Computed values

formula & space group & system & functional & remark & result \\
\hline
CuNa$_{3}$O$_{12}$Sb$_{2}$Ta$_{2}$ & P4$_{2}$/n & (100) face & r2SCAN meta-GGA & may be polar & surface energy 1.21 J/m² \\
MgBr$_{2}$(0001) (P$\bar{3}$m1)/TiO$_{2}$(101) (I4$_{1}$/amd) junction & - & - & r2SCAN+rVV10 with HSE06 band edges & - & valence offset (film less substrate) 0.511 eV; conduction offset (film less substrate) 2.38 eV \\